compound; space group; system; method; net spin magnetization integrated over the cell [μ_B]; largest atomic spin magnetic moment [μ_B]
CsAcTe₂; R-3m; Sb_Te defect, doped with 7.14% antimony; HISS; 1; 0.574